DFT results

Crystal & Space group & System & Functional & Result & experiment \\
\hline
orthorhombic AgCl$_4$V & Imma & - & r2SCAN+rVV10 & density 3.39 g/cm³; energy above competing phases 43 meV/atom; cohesive energy 3.53 eV/atom & - \\
monoclinic Ca$_2$O$_8$Zr$_3$ & Pm & no spin & r2SCAN & density 4.72 g/cm³; cohesive energy 6.96 eV/atom & - \\
monoclinic FeNiO$_6$Pr$_2$ & P2$_1$/c & - & r2SCAN+U & density 6.98 g/cm³; energy above competing phases 11 meV/atom; states at Fermi level 0.12 per eV per atom & - \\
LiCaN & P42/mmc & - & r2SCAN & density 2.21 g/cm³; energy above competing phases 14 meV/atom; cohesive energy 3.58 eV/atom & - \\
monoclinic B$_2$Be$_7$Se$_{10}$ & C2 & - & r2SCAN & density 4.45 g/cm³; energy above competing phases 46 meV/atom; cohesive energy 4.07 eV/atom & - \\
wurtzite-stannite Cu$_2$HgS$_4$Si & - & - & r2SCAN+rVV10 & density 5.30 g/cm³; energy above competing phases -5 meV/atom; cohesive energy 3.76 eV/atom & density 5.218 g/cm³ (wurtz-stannite, 300 K, X-ray) \\
Rb2NiVF6 & Fm-3m & - & r2SCAN & density 4.69 g/cm³; cohesive energy 4.46 eV/atom & - \\
monoclinic Cr$_2$FeKTe$_3$ & P2$_1$/m & - & PBE & density 5.46 g/cm³; cohesive energy 3.38 eV/atom & - \\
monoclinic Fe$_5$NiO$_8$ & P2/m & - & r2SCAN+U & density 5.11 g/cm³; energy above competing phases 51 meV/atom & - \\
tetragonal Ba$_2$OTe & P4/nmm & - & r2SCAN & density 5.37 g/cm³; energy above competing phases -46 meV/atom; cohesive energy 4.78 eV/atom & - \\
tetragonal Fe$_2$O$_5$P & I4$_1$md & - & r2SCAN+U & density 4.11 g/cm³; energy above competing phases 3 meV/atom & Fe2O5P (α, Pnma): density 4.039 g/cm³ (single crystal) \\
Ba2SeIBr & P21/m & - & PBE & density 3.97 g/cm³; energy above competing phases 53 meV/atom; cohesive energy 3.83 eV/atom & - \\
WFeAl4 & F222 & - & r2SCAN & density 6.66 g/cm³; cohesive energy 4.62 eV/atom; states at Fermi level 0.269 per eV per atom & - \\
cubic GeMn$_4$S$_8$ & F$\bar{4}$3m & - & PBEsol & density 4.54 g/cm³; states at Fermi level 0.07 per eV per atom & - \\
trigonal AlAs$_2$CuMg & P3m1 & - & PBE & density 4.62 g/cm³; energy above competing phases 87 meV/atom; cohesive energy 3.20 eV/atom; states at Fermi level 0.14 per eV per atom & - \\
rhombohedral Co$_2$Cr$_3$RhS$_8$ & R$\bar{3}$m & - & r2SCAN & density 4.36 g/cm³; energy above competing phases 7 meV/atom; cohesive energy 4.35 eV/atom & - \\
tetragonal Cd$_5$F$_5$K$_2$Na$_3$O$_5$ & P4mm & - & r2SCAN & density 5.32 g/cm³; energy above competing phases 64 meV/atom; cohesive energy 3.48 eV/atom & - \\
cubic Cu$_3$Fe$_4$LiO$_{12}$ & Im$\bar{3}$ & - & r2SCAN+U & density 5.27 g/cm³; energy above competing phases 83 meV/atom; states at Fermi level 0.16 per eV per atom & - \\
orthorhombic BiSm$_2$ & Pnma & - & r2SCAN & density 8.92 g/cm³; energy above competing phases 55 meV/atom; states at Fermi level 0.46 per eV per atom & - \\
tetragonal Au$_4$CuHf$_4$Ta & P4/n & - & PBE & density 15.45 g/cm³; cohesive energy 5.35 eV/atom; states at Fermi level 0.45 per eV per atom & - \\
rhombohedral Mo$_3$Nb$_3$Rh$_2$ & R32 & - & PBE & density 9.83 g/cm³; energy above competing phases 74 meV/atom; cohesive energy 6.58 eV/atom; states at Fermi level 1.28 per eV per atom & - \\
orthorhombic Na$_4$P$_2$Se$_6$ & Cmce & - & r2SCAN & density 3.30 g/cm³; energy above competing phases -31 meV/atom; cohesive energy 3.04 eV/atom & - \\
rhombohedral LaSi$_2$Te$_6$Y & R3 & - & r2SCAN+rVV10 & density 5.04 g/cm³; energy above competing phases 49 meV/atom; cohesive energy 4.23 eV/atom & - \\
tetragonal ClTl & P4/nmm & - & r2SCAN+rVV10 & density 6.36 g/cm³; cohesive energy 3.01 eV/atom & ClTl (Pm-3m): density 7004 kg/m³, or 7.004 g/cm³ (303 K), cohesive energy 508 kJ/mol (heats of formation) \\
hexagonal Al$_3$CuPd$_2$Zr$_3$ & P$\bar{6}$2m & - & r2SCAN & density 6.72 g/cm³; cohesive energy 5.11 eV/atom; states at Fermi level 0.492 per eV per atom & - \\
Rb3PdF5 & P4/mbm & - & r2SCAN+rVV10 & density 4.46 g/cm³; energy above competing phases 0 meV/atom; cohesive energy 3.77 eV/atom & - \\
orthorhombic CaO$_3$Sn & Pnma & - & r2SCAN & density 5.55 g/cm³; energy above competing phases -24 meV/atom; cohesive energy 5.27 eV/atom & density 5.572 g/cm³ (perovskite type, X-ray cell volume) \\
tetragonal AgCuI$_2$ & P$\bar{4}$2m & - & r2SCAN+rVV10 & density 6.22 g/cm³; energy above competing phases 29 meV/atom; cohesive energy 2.75 eV/atom & - \\
tetragonal LaO$_4$Pt$_2$ & I4$_1$/a & - & PBEsol & density 10.91 g/cm³; states at Fermi level 0.64 per eV per atom & - \\
orthorhombic AuBrF & Ibam & - & r2SCAN+rVV10 & density 7.64 g/cm³; cohesive energy 2.64 eV/atom & - \\
tetragonal As$_2$Mn$_2$Tl & I4/mmm & - & r2SCAN & density 6.92 g/cm³; cohesive energy 3.16 eV/atom; states at Fermi level 0.237 per eV per atom & - \\
orthorhombic BeFH & Cmc2$_1$ & - & r2SCAN+rVV10 & density 1.85 g/cm³; energy above competing phases 72 meV/atom; cohesive energy 4.11 eV/atom & - \\